DFT results

r2SCAN+rVV10 predicts that a surface Ru atom (bonded to 3 H and 9 Ru, and to P of the adsorbate; 0.3 Å above the adsorbate-free surface's top heavy atom) beside intact adsorbed PH3 on H-covered Ru(0001) (θ = 1 ML, fcc sites) (coverage 0.99 per nm²) has a length of the shortest ruthenium–hydrogen bond of 1.83 Å, a largest bonded Ru–H distance of 1.84 Å, a smallest bond length d(Ru–Ru) of 2.74 Å, a longest Ru–Ru bond of 2.86 Å and a Ru–P(ads) bond length of 2.29 Å.